First-principles data

crystal & symmetry & theory & remark & energy relative to the ordered Pmn21 structure [meV/atom] \\
\hline
AgInS2 & Amm2 & PET-OMAD-S (machine-learned potential) & - & 14.98 \\
orthorhombic ordered CdS$_{0.75}$Se$_{0.25}$ & Pmc2$_1$ & PET-OMat-S (machine-learned potential) & - & 0.318 \\
monoclinic ordered ZnS$_{0.25}$Se$_{0.75}$ & Pc & PET-MAD-S 1.6 (machine-learned potential) & - & 1.674 \\
monoclinic Li$_3$TaO$_4$ & Pm & LDA & doubtful: it includes the strain energy of another functional's geometry & 163.3 \\
monoclinic Cu$_2$ZnSnS$_4$ & Pm & PBEsol & - & 37.20 \\